Computed values

crystal & symmetry & method & remark & formation energy [eV/atom] \\
\hline
AlN$_{2}$Y & I4$_{1}$/amd & LDA & doubtful: it includes the strain energy of another functional's geometry & -1.63 \\